Formula & Space group & Functional & Result \\
\hline
tetragonal Tl5Te2At & No. 140 & r2SCAN+rVV10 & Te 5p-band center vs. VBM (occupied states) -2.01 eV; electron occupation of the 6p subshell per astatine atom 5.1; At 6p-band center vs. VBM (occupied states) -2.62 eV \\
orthorhombic UBr2Cl & No. 63 & r2SCAN+rVV10 & Cl 3p-band center vs. VBM (occupied states) -4.79 eV \\
orthorhombic AuLaSrSeS2 & No. 63 & r2SCAN+rVV10 & Se 4p-band center vs. VBM (occupied states) -2.46 eV; electron occupation of the 3p subshell per sulfur atom 4.9; S 3p-band center vs. VBM (occupied states) -2.28 eV \\
orthorhombic PdBiAgS3 & No. 19 & r2SCAN meta-GGA & Pd 4d-band center vs. VBM (occupied states) -2.84 eV; electron occupation of the 3p subshell per sulfur atom 4.6; S 3p-band center vs. VBM (occupied states) -3.15 eV \\
monoclinic MnTlH2Cl8 & No. 12 & r2SCAN+U+rVV10 & H 1s-band center vs. VBM (occupied states) -5.54 eV; electron occupation of the 3p subshell per chlorine atom 5.4; Cl 3p-band center vs. VBM (occupied states) -1.96 eV \\
Ac6CdGe2S14 & P3 & r2SCAN+rVV10 & Ge 4s-band center vs. VBM (occupied states) -9.74 eV; electron occupation of the 4p subshell per germanium atom 2.2; electron occupation of the 3p subshell per sulfur atom 4.6; S 3p-band center vs. VBM (occupied states) -1.83 eV \\
monoclinic Ga2Ba3Te6 & No. 15 & r2SCAN+rVV10 & Te 5s-band center vs. VBM (occupied states) -10.40 eV; electron occupation of the 5p subshell per tellurium atom 4.8; Te 5p-band center vs. VBM (occupied states) -1.76 eV \\
YAgTeS & R-3m & r2SCAN+rVV10 & Te 5p-band center vs. VBM (occupied states) -2.43 eV; electron occupation of the 3p subshell per sulfur atom 4.7; S 3p-band center vs. VBM (occupied states) -2.99 eV \\
orthorhombic ScMnKS3 & No. 63 & r2SCAN meta-GGA & S 3p-band center vs. VBM (occupied states) -2.53 eV \\
K2ScCrS4 & P2/m & r2SCAN meta-GGA & S 3p-band center vs. VBM (occupied states) -2.08 eV \\
orthorhombic La2Se2S & No. 72 & r2SCAN+rVV10 & S 3p-band center vs. VBM (occupied states) -2.29 eV \\
tetragonal ordered Mg0.5Cd0.5Ga2S4 & No. 81 & r2SCAN meta-GGA & S 3p-band center vs. VBM (occupied states) -1.94 eV \\